Calculated properties

Q: What does r²SCAN+U give for Cu₃CdO₄ (#223)?
A: The phonon mean free path at 50% cumulative lattice thermal conductivity at 300 K (BTE, r2SCAN+U) is 24.4 nm and the four-phonon scattering fraction for heat-carrying modes at 300 K from the Boltzmann transport equation with r2SCAN+U is 8.0 %.

Task: estimate the phonons at Γ and the response to a field (r²SCAN+rVV10) result for tripotassium arsenide (K₃As) (#194).
Answer: relative permittivity εr (static, AMSET input) 11.8 and effective polar optical phonon energy ħω_po 15 meV